First-principles data

PET-OMAD-S (machine-learned potential) gives BaMgAuGa2 (Imm2) a Voigt–Reuss–Hill shear modulus of 22.94 GPa, an aggregate Young's modulus Y (VRH) of 60.19 GPa, a polycrystalline Poisson's ratio ν (Hill average) of 0.312, an isotropic aggregate V_P of 3.416 km s⁻¹, an aggregate shear-wave velocity V_S of 1.787 km s⁻¹ and a Debye temperature (elastic) of 209.2 K.
PET-MAD-S 1.6 (machine-learned potential) gives Y4As2PSb (Cmmm) a Voigt–Reuss–Hill shear modulus of 49.45 GPa, an aggregate Young's modulus Y (VRH) of 120.5 GPa, a highest Gamma-point phonon wavenumber of the calculated cell of 247.7 cm⁻¹, a mixing energy relative to Y₄As₃Sb and Y₄P₃Sb in the Cmmm structure of -6.945 meV atom⁻¹, a polycrystalline Poisson's ratio ν (Hill average) of 0.218 and an isotropic aggregate V_P of 5.054 km s⁻¹.
EAM (force field) gives Al1 Ta5 W4 (P4/mmm) a Voigt–Reuss–Hill shear modulus of 83.27 GPa, an aggregate Young's modulus Y (VRH) of 219.7 GPa, an elastic tensor component C11 of 293.1 GPa, an elastic tensor component C12 of 159.2 GPa, an elastic tensor component C13 of 161.2 GPa and an elastic tensor component C33 of 272.7 GPa.
PET-OMat-S (machine-learned potential) gives As8 Cr1 Re1 Rh6 (Cm) a Voigt–Reuss–Hill shear modulus of 58.12 GPa, an aggregate Young's modulus Y (VRH) of 153.6 GPa, a highest Gamma-point phonon wavenumber of the calculated cell of 274.0 cm⁻¹, a mixing energy relative to Rh₃ReAs₄ and Rh₃CrAs₄ in the Pm structure of -3.424 meV atom⁻¹, a polycrystalline Poisson's ratio ν (Hill average) of 0.321 and an isotropic aggregate V_P of 4.818 km s⁻¹.